Computed values

crystal & case & method & remark & result \\
\hline
adsorbate-free (111) surface of CoSi2 with Si/Co/Si as its top three atomic layers & surface Si atom (bonded to 3 Co and 3 Si, and to Co of the adsorbate; 0.1 Å above the adsorbate-free surface's top heavy atom) beside intact adsorbed CoCp(CO)2, coverage = 0.91/nm2 & PBEsol ΔSCF on r2SCAN+rVV10 geometries & its lab check passed, but had no case like this; partly dissociated, with a bond stretched by over 18% & Fermi-referenced Si 2p3/2 XPS binding energy calibrated to a single measured peak 99.30 eV; Si 2p3/2 CLS relative to the substrate component -0.28 eV \\
Si(100)-(2×1) with the dangling bond of every dimer atom saturated by one H & surface Si atom (bonded to H and 2 Si, and to P of the adsorbate; level with the adsorbate-free surface's top heavy atom) beside reacted PCl3 (split into Cl2P (on Si) and Cl (on Si)), coverage = 0.85/nm2 & HSE06 ΔSCF on r2SCAN+rVV10 geometries & its lab check passed, but had no case like this; other products may be lower & Si 2p3/2 BE (vs. E_vac of the adsorbate-free surface, one-point calibration to experiment) 104.33 eV; Si 2p3/2 CLS relative to the substrate component 0.42 eV \\
dried amorphous SiO2 surface with strained, exposed Si and a free OH density of 1.4 nm⁻² & surface Si atom (bonded to 3 O, and to S of the adsorbate; 1.0 Å below the adsorbate-free surface's top heavy atom) beside reacted EtSH (split into C2H5S (on Si) and H (on O)), coverage = 0.69/nm2 & PBEsol ΔSCF on r2SCAN+rVV10 geometries & its lab check passed, but had no case like this; one small patch, and a learned potential made the glass; the surface is metastable, as it has a lower form; other products may be lower & Si 2p3/2 BE (vs. E_vac of the adsorbate-free surface, one-point calibration to experiment) 108.23 eV; Si 2p3/2 CLS relative to the substrate component -0.34 eV \\
NiSi(010) (clean surface, Pnma indexing, b = shortest axis) & surface Si atom (bonded to 4 Ni and Si, and to C of the adsorbate; 0.1 Å above the adsorbate-free surface's top heavy atom) beside reacted acetic acid (split into C2H3O (on Ni and Si) and OH (on Si)), coverage = 0.89/nm2 & RPBE ΔSCF on r2SCAN+rVV10 geometries & its lab check passed, but had no case like this; the thin slab distorts; the surface is metastable, as it has a lower form; other products may be lower & Fermi-referenced Si 2p3/2 XPS binding energy calibrated to a single measured peak 99.07 eV; Si 2p3/2 CLS relative to the substrate component -0.60 eV \\
β-Si3N4 (0001) with surface densities of 6.0 nm⁻² for NH2 and 6.0 nm⁻² for NH & Si atom (bonded to 2 H, and to N of the surface) of intact adsorbed SiH2, coverage = 0.67/nm2 & r2SCAN ΔSCF on r2SCAN+rVV10 geometries & its lab check passed, but had no case like this & Si 2p3/2 BE (vs. E_vac of the adsorbate-free surface, one-point calibration to experiment) 103.21 eV; Si 2p3/2 CLS relative to the substrate component -1.46 eV; Si 2p3/2 core-level shift excluding final-state screening, relative to the same line of the substrate -1.72 eV; final-state (screening) contribution to the Si 2p3/2 binding energy shift from the substrate line 0.26 eV \\